Calculated properties

| Compound | Symmetry | Case | Functional | Remark | Reduction of the lattice thermal conductivity at 300 K [%] | Added thermal resistivity at 300 K [m K/kW] |
|---|---|---|---|---|---|---|
| zinc-blende indium phosphide | #216 | substitutional Si impurity at the P site (Si_P), charge state -1, free-carrier scattering neglected, defect concentration 1 × 10²⁰ cm⁻³ | r²SCAN + T-matrix and Boltzmann transport | this method missed its lab check on dopants that give free carriers; the defect's scattering is probably a little low; the change in the bonds probably reaches beyond the atoms calculated | 23 | 4.7 |
| corundum (alumina) | - | substitutional Co impurity at the Al site (Co_Al), charge state 0, defect concentration 1×10²⁰ cm⁻³, orientational average | r²SCAN + T-matrix and Boltzmann transport | this method missed its lab check | 7.0 | 1.9 |
| C | Fd-3m | interstitial Mn, charge +1, no free-carrier scattering, 1e20 defects/cm³ | r²SCAN + T-matrix and Boltzmann transport | this method missed its lab check on dopants that give free carriers; rough, as a distortion around the defect is nearly unstable | 86 | 2.6 |
| cubic BAs | F-43m | Fe on B's site, neutral, 1 unpaired electron, 1e20 defects/cm³ | r²SCAN + T-matrix and Boltzmann transport | this method missed its lab check; leaves out scattering by the defect's spin or reorientation; rough, as its spin state depends on the k-points | 94 | 12 |